* NbMn4Co (space group F-43m): rev-vdW-DF2 total magnetic moment per atom 0.02 Bohr magnetons per atom
* Zr3Ga5 (space group Pmmm): SevenNet-l3i5 (machine-learned potential) (remark: doubtful: it relaxed to a cell whose proportions differ from the given one's by over 8%; without LO-TO splitting) maximum zone-center phonon frequency (no LO-TO splitting) 213 cm^-1
* orthorhombic barium metasilicate, biaxial ε∥ = +2.4%, (001) plane: HSE calculated minimum direct band gap 6.334 eV, median energy of optical transitions 13.02 eV
* scandium copper hafnium nitride (ScCuHf2N4) (space group Cmcm): PET-OMat-S (machine-learned potential) Voigt–Reuss–Hill shear modulus 81.20 GPa, Young's modulus (Voigt–Reuss–Hill average) 212.6 GPa, Voigt-Reuss-Hill Poisson ratio ν_VRH 0.309, longitudinal acoustic velocity (polycrystalline average) 5.621 km s⁻¹, isotropic aggregate VS 2.954 km s⁻¹, θD from the mean sound velocity 434.1 K
* YPd2Bi (space group P4/mmm), P4/mmm order with 67% unlike pairs: LDA (remark: doubtful: it includes the strain energy of another functional's geometry) E − E(Fm-3m ordering) 106.6 meV atom⁻¹
* intermetallic Fe5Co2Sn (space group I4/mmm): MACE-MPA-0 (machine-learned potential) (remark: doubtful: it relaxed to a cell whose proportions differ from the given one's by over 8%) mean atomic volume 12.7 Å³/atom
* magnesium palladium oxide (Mg2PdO3) (space group Immm): GGA-PBEsol mean atomic volume 10.0 Å³/atom
* AgIn3As2Te2 (space group P-4m2): LDA (VWN) calculated VBM–CBM gap 0.00 eV
* intermetallic Nb8Ni3Pd (space group C2/m): MACE-MPA-0 (machine-learned potential) K0 187 GPa
* lutetium titanium niobium oxide (Lu2TiNbO7) (space group Cm): MACE-MPA-0 (machine-learned potential) mean atomic volume 15.1 Å³/atom
* h-TiAl2, at 1.5 GPa: GGA-PBEsol calculated VBM–CBM gap 0.00 eV
* intermetallic Hf8NiPd (space group P4/mmm): optB88-vdW calculated VBM–CBM gap 0.00 eV
* ordered ZnSe0.2Te0.8 (space group I-4): HSE formation energy per atom -0.66 eV atom⁻¹
* VSi (space group P213): GGA-PBEsol N(E) within ~0.2 eV of EF 0.494 states/eV per atom, Voigt–Reuss–Hill shear modulus 91.43 GPa, Young's modulus (Voigt–Reuss–Hill average) 236.7 GPa, stiffness matrix element C11 330.1 GPa, stiffness matrix element C12 122.9 GPa, stiffness matrix element C44 84.11 GPa
* iron cobalt silicide (Fe3Co4Si) (space group P4/mmm): r²SCAN N(E) within ~0.4 eV of EF 0.387 states/eV per atom, spin polarization P close to the Fermi level -25.88 %, largest single-site spin moment (m_max) 3.100 Bohr magnetons
* intermetallic FePt4Zn (space group P4/mmm), biaxial ε∥ = -4.5%, (001) plane: LDA strain energy 70.35 meV atom⁻¹, mean in-plane stress σ∥ (positive = tensile) -19.81 GPa
* WMoS3Se, free-standing 2D crystal, uniaxially strained in-plane by +2%, normal to a shortest lattice vector, remaining dimensions unchanged: Stillinger-Weber (force field) (remark: without LO-TO splitting) maximum zone-center phonon frequency (no LO-TO splitting) 489 cm^-1
* intermetallic AuPd2In2 (space group I4mm): r²SCAN N(E) within ~0.2 eV of EF 0.373 states/eV per atom
* C10H6I2N2O4 (space group P-1): r2SCAN+D4 formation energy per atom -0.26 eV atom⁻¹
* intermetallic TaNb2Mo8 (space group C2/m), biaxial ε∥ = +1%, (001) plane: r²SCAN maximum first-shell Nb–neighbour separation r_max 3.202 Å, strain component in the direction normal to (001) -1.023 %
* scandium selenide (Sc2Se) (space group P-3m1): r2SCAN+rVV10 mean atomic volume 22.6 Å³/atom
* Ba3CdO4 (space group Amm2): GGA-PBEsol lowest zone-center optical phonon frequency (negative if imaginary) -162.5 cm^-1, optical absorption threshold at 10 per micron 2.386 eV, power reflection coefficient at 589 nm 18.10 %, n at 589 nm 2.428, extinction coefficient κ (λ = 589 nm) 0.329, n at 193 nm 2.143
* W3ZrS7Te (space group P3m1), at 2 GPa: r2SCAN+D3(BJ) unit-cell edge length a 3.282 Å, cell length c 24.47 Å, theoretical density 7.235 g/cm³, mean nearest-neighbour distance 2.466 Å, smallest first-neighbour distance of zirconium 2.502 Å, maximum first-shell Zr–neighbour separation r_max 2.506 Å
* magnesium yttrium gallium oxide (MgY2GaO) (space group P4/mmm): r2SCAN-L N(E) within ~0.2 eV of EF 0.632 states/eV per atom
* potassium uranium fluoride (KUF6) (space group R-3): HSE largest single-site spin moment (m_max) 0.855 Bohr magnetons
* tantalum iron germanide (Ta4Fe5Ge) (space group P4/mmm): GGA-PBEsol formation energy per atom -0.20 eV atom⁻¹
* inverse perovskite Sc3InN, uniaxial [001] strain of +0.5%: GGA-PBEsol N(E) within ~0.2 eV of EF 0.465 states/eV per atom, strain energy 0.251 meV atom⁻¹, uniaxial stress σ (positive in tension) 1.038 GPa
* cobalt platinum nickel silicide (CoPtNi2Si5) (space group P3m1): HSEsol N(E) within ~0.2 eV of EF 0.279 states/eV per atom
* MgZn2SeTe2 (space group Immm): r²SCAN N(E) within ~0.2 eV of EF 0.233 states/eV per atom
* lead magnesium sulfide (PbMg2S3) (space group P3m1): AM05 (remark: doubtful: it includes the strain energy of another functional's geometry) formation energy per atom -0.96 eV atom⁻¹
* Ni3Zn2Sn (space group P-3m1): LDA calculated VBM–CBM gap 0.00 eV
* ZnIn4P4Se (space group R3m), biaxial ε∥ = +0.8%, (0001) plane: GGA-PBEsol electron effective mass 0.05 m0